First-principles data

Q: What does r2SCAN give for Tl2CuAsO4 in P21?
A: The conduction-band effective mass is 0.72 m_e.

Q: What does r2SCAN+rVV10 give for C₄H₅IN₄O₂ in P1̄?
A: The conduction-band effective mass is 6.60 m_e.

Q: What does r2SCAN+rVV10 give for C₇H₁₁KO₉S in P1̄?
A: The conduction-band effective mass is 31.00 m_e.

Task: estimate the r2SCAN result for Cu₃LiBr₄ in I4̄2m.
Answer: conduction-band effective mass 0.28 m_e

Task: estimate the r2SCAN result for RhCuRb₂Cl₆ in Fm3̄m.
Answer: conduction-band effective mass 0.47 m_e

Task: estimate the r2SCAN result for AgBF4 in Cmcm.
Answer: conduction-band effective mass 0.65 m_e

Task: estimate the r2SCAN+rVV10 result for SnBi₂S₄ in C2/m.
Answer: conduction-band effective mass 0.32 m_e

Q: What does r2SCAN+rVV10 give for Ag2PtF6 in R-3?
A: The conduction-band effective mass is 4.70 m_e.

Q: What does r2SCAN give for Y₂SiO₅ in Pnma?
A: The conduction-band effective mass is 0.77 m_e.

Q: What does r2SCAN+rVV10 give for C14H23NO2 in P-1?
A: The conduction-band effective mass is 5.60 m_e.

Q: What does r2SCAN give for PbLiSbS₃ in P2₁/m?
A: The conduction-band effective mass is 0.32 m_e.

Q: What does r2SCAN give for Sr₂SiS₈O₂₈ in P2₁/c?
A: The conduction-band effective mass is 0.78 m_e.

Task: estimate the r2SCAN+rVV10 result for SnLiAsF₆ in P3.
Answer: conduction-band effective mass 1.30 m_e

Q: What does r2SCAN give for Nb4Co5Sb5 in I-4?
A: The conduction-band effective mass is 2.00 m_e.

Q: What does r2SCAN+rVV10 give for PuCs₂O₂Cl₄ in C2/m?
A: The conduction-band effective mass is 16.00 m_e.

Q: What does r2SCAN give for MgEuF₄ in Cmcm?
A: The conduction-band effective mass is 0.57 m_e.

Task: estimate the r2SCAN result for TbNaSeS in R3m.
Answer: conduction-band effective mass 0.53 m_e

Task: estimate the r2SCAN result for CsAgBiF6 in P1.
Answer: conduction-band effective mass 47.00 m_e

Q: What does r2SCAN+rVV10 give for K2ZrGeS5 in Cmc21?
A: The conduction-band effective mass is 0.45 m_e.

Task: estimate the r2SCAN+rVV10 result for C₈H₁₇N₃O₄S₂ in P2₁.
Answer: conduction-band effective mass 8.60 m_e

Q: What does r2SCAN+rVV10 give for Sn₃Bi₂S₈ in C2/m?
A: The conduction-band effective mass is 0.71 m_e.

Q: What does r2SCAN+rVV10 give for AuBiTl₂Br₆ in P1?
A: The conduction-band effective mass is 0.86 m_e.

Task: estimate the r2SCAN result for PuLa₃Rb₃O₈ in R3̄m.
Answer: conduction-band effective mass 9.70 m_e

Q: What does r2SCAN+U give for Mg₃Mn₃As₄O₁₆ in P2₁/c?
A: The conduction-band effective mass is 0.44 m_e.

Q: What does r2SCAN give for Dy4Si2O7S3 in I41/amd?
A: The conduction-band effective mass is 1.50 m_e.

Task: estimate the r2SCAN result for In₂BaO₄ in Pnma.
Answer: conduction-band effective mass 0.28 m_e

Q: What does r2SCAN+U give for CrMnNa₂F₇ in P3₁21?
A: The conduction-band effective mass is 20.00 m_e.

Task: estimate the r2SCAN+rVV10 result for Sn₂InSbSe₅ in Cmc2₁.
Answer: conduction-band effective mass 0.30 m_e

Task: estimate the r2SCAN+rVV10 result for HgPtRb₂H₆ in P3̄m1.
Answer: conduction-band effective mass 0.73 m_e

Task: estimate the r2SCAN result for BeSeO₃ in Pbca.
Answer: conduction-band effective mass 2.70 m_e

Q: What does r2SCAN give for TaIn₃O₇ in P1̄?
A: The conduction-band effective mass is 0.30 m_e.

Q: What does r2SCAN+rVV10 give for MoTe₃ in P2₁/c?
A: The conduction-band effective mass is 0.97 m_e.